Computed values

Compound; Space group; System; Method; Remark; Result
hydroxylated m-ZrO2(-111) at a bridging OH coverage of 4.5 nm⁻²; -; "surface Zr atom (bonded to 6 O, and to N of the adsorbate; 1.6 Å below the adsorbate-free surface's top heavy atom) beside intact adsorbed N2H4, surface coverage 0.75 nm⁻²"; r2SCAN+rVV10; -; "smallest bond length d(Zr–O) 2.05 Å; max. Zr-O bond distance 2.32 Å; r(Zr_surf–N_ads) 2.41 Å"
bare bixbyite Y2O3(111); -; "C atom (in C2H5O; bonded to 2 H, O and C) of reacted EtOH (split into C2H5O (on Y) and H (on O)), coverage 0.52 per nm²"; PBEsol ΔSCF on r2SCAN+rVV10 geometries; "its lab check passed, but had no case like this; other products may be lower"; C 1s core ionization energy (relative to the vacuum level of the surface with no adsorbate, calibrated using one experimental peak) 291.24 eV
AlI on the (001) face of Al/Cu-terminated η2-CuAl in the b < c < a setting; -; -; optB88-vdW//rev-vdW-DF2; the same calculation in rev-vdW-DF2 missed its lab check on binding energies; "free energy of adsorption with harmonic vibrational contributions at 200 °C and 10 Pa -0.89 eV; free energy of adsorption with harmonic vibrational contributions at 300 °C and 10 Pa -0.65 eV; free energy of adsorption with harmonic vibrational contributions at 400 °C and 10 Pa -0.41 eV"
β-Si3N4(0001) with mixed NH2 (6.0 per nm²) and NH (6.0 per nm²) termination; -; reaction N-H* + SiH2I2 → N-SiH2I* + HI (first ligand exchange), A = 1.50 nm² per surface cell; RPBE//r2SCAN+rVV10; r2SCAN+rVV10 missed its lab check on barriers; "Ea,fwd, largest local-minimum-to-saddle rise 0.10 eV; reverse reaction barrier, largest minimum-to-saddle-point rise 0.30 eV"
H-terminated Si0.5Ge0.5(100)-(2×1) with one H per dimer atom; -; etch step (*Ge)2(*SiH)Ge• + CH2F2(g) → (*Ge)2(*SiH)GeF + CH2F(g) (the dangling bond taking F from CH2F2), simulation cell of 1.22 nm²; HSE06-D3(BJ)//r2SCAN+rVV10; "its k-points omit Γ, so the gap may be too wide; one random arrangement of the alloy"; slab LUMO energy vs. vacuum after reaction, with any gas-phase product removed -3.56 eV
Ga-Zn-O in the amorphous phase (Ga:Zn at. ratio 5:1); -; O atom (neighbours Ga at 1.91 Å (which has 4 O), Ga at 1.93 Å (5 O), Ga at 1.99 Å (5 O)), undefected host, quenched structure no. 2, broadening width 1 eV, energies corrected to reproduce the experimental peak in ZnO; r2SCAN with half a core hole; "such values missed their lab check; a learned potential made the glass"; "photon energy at which the O K-edge absorption cross section first reaches 0.25 Mb 532.30 eV; intensity-weighted mean energy of the O K-edge absorption (528–548 eV) 539.59 eV; photon energy of the 1st of 3 absorption maxima at the oxygen K edge 534.2 eV; hν at the 2nd of 3 O K-edge absorption maxima 541.2 eV; E_peak (O K-edge absorption, peak 3 of 3) 547.3 eV"
In-Ga-O in the amorphous phase (In:Ga at. ratio 3:1); -; O atom (bonded to 3 In and 1 Ga at 1.87 to 2.38 Å), undefected host, quenched structure no. 5; r2SCAN with semicore states; "such values missed their lab check; a learned potential made the glass"; ¹⁷O quadrupole coupling C_Q (eQV_zz/h) 2.56 MHz
amorphous In-Ga-Zn oxide (In:Ga:Zn = 3:1:1); -; "O atom (bonded to 3 In; to 3 In and 1 Ga without the defect; 2.58 Å from the defect) at an O vacancy (charge +2; the missing O was bonded to 4 In; nearest metals In at 2.2 Å, In at 2.6 Å, In at 2.7 Å, In at 3.1 Å and In at 3.6 Å)"; DFT-r2SCAN; "such values missed their lab check; a learned potential made the glass"; "¹⁷O quadrupole coupling C_Q (eQV_zz/h) 5.32 MHz; asymmetry ηQ of the quadrupole coupling tensor 0.27"
In at the Σ5 (001) twist grain boundary in bcc Mo; -; one solute atom per 0.99 nm²; RPBE; only its sign in r2SCAN was checked against measurements; ΔW_sep per solute atom (Rice-Wang), as-cleaved solute site, negative for embrittlement -1.42 eV
otherwise H-covered Si(001)-2×1; -; reaction F* + H* → HF(g) (recombinative desorption) at facing atoms of two dimer rows (Si-F and Si-H), 2.36 nm² cell; rev-vdW-DF2//r2SCAN+rVV10; r2SCAN+rVV10 missed its lab check on barriers; "barrier height ΔE‡ 2.97 eV; reverse barrier from the adsorbed products 0.00 eV; overall barrier height including desorption, max(Ej − Ei) over all states i and later states j 3.28 eV"
In-Ga-O in the amorphous phase (In:Ga at. ratio 1:1); -; "Ga atom (with a share of the trapped electrons; neighbours O at 1.84, 1.94, 2.06 and 2.21 Å; nearest metal In at 2.69 Å; 1.7 Å from the defect) at an O vacancy holding one H (charge -1; as H on metal; the missing O was bonded to 3 In and 1 Ga; nearest metals Ga at 1.7 Å, In at 2.0 Å, In at 2.4 Å, In at 2.7 Å and In at 2.9 Å)"; r2SCAN ΔSCF; "not checked against measurements; a learned potential made the glass; the structure isn't a minimum in HSE06; it may ionize in a larger cell; metals trap two of the electrons, and in HSE06 such forms are almost never as stable as charge +1; without the cell's charged background, about 0.2 eV higher per unit of positive charge"; Ga 2p XPS binding energy shift vs. the mean over Ga atoms in the defect-free film -1.00 eV
diamond-cubic Ge; Fd-3m; In on Ge's site next to S on Ge's site, at the measured lattice, charge +1, atom: S with 3 Ge at 2.46 to 2.47 Å and 1 In at 2.68 Å, part of the defect; HSE06 ΔSCF on r2SCAN geometries; "such values missed their lab check, which had only other elements; one k-point can split like atoms by about 0.3 eV"; S 2p binding energy minus that of sulfur substituting for germanium in charge state 0 0.86 eV
RuTi; Pm-3m; vacancy-mediated indium diffusion, substitutional on the Ru site, paired with a Ru vacancy, chemical potentials limited by the elemental phases or spontaneous vacancy formation, competing compounds neglected; optB86b-vdW on r2SCAN geometries; "the same calculation in r2SCAN missed its lab check; a structure wasn't relaxed in its final electronic state; an upper bound; diffusion in real samples may be far faster"; "diffusion activation energy at the equilibrium vacancy concentration under Ru-rich conditions 6.55 eV; diffusion activation energy at the equilibrium vacancy concentration under Ti-rich conditions 5.03 eV"
Ge at the symmetric [1-100] tilt grain boundary with (11-24) boundary plane in hcp Ru; -; areal solute density 1/0.65 nm⁻²; RPBE; the same calculation in r2SCAN missed its lab check; minimum segregation energy over all sites, relative to a substitutional site in bulk Ru (negative if bound) -0.98 eV
the reaction Rh(CH2CHCHCH2)(Cp)* → Rh(Cp)* + CH2CHCHCH2* on Rh(211) precovered with 7.9 NH per nm²; -; 1.78 nm² cell; harmonic transition-state theory on rev-vdW-DF2; "this method missed its lab check on clean surfaces' barriers; may be too fast, as any rise to the separated fragments isn't counted"; "log10(kf/s⁻¹) at 200 °C 5.9; log10(kf/s⁻¹) at 300 °C 7.0; log10(kf/s⁻¹) at 400 °C 7.7; log10 of the reactive sticking coefficient at 300 °C, neglecting site blocking by the layer -2.5"
monoclinic (P21/c) Hf0.25Zr0.75O2 with La on 6.25% of the cation sites and compensating vacancies on 1.56% of the O sites; -; stress-free, one quasi-random Zr23Hf7La2O63 cell; HSE06 on r2SCAN+rVV10 geometries; not checked against measurements; "offset of the highest occupied level from that of the polar Pca2_1 phase, aligned at the anions -0.03 eV; CBM position referenced to the CBM of the polar Pca21 phase, using anion alignment -0.03 eV"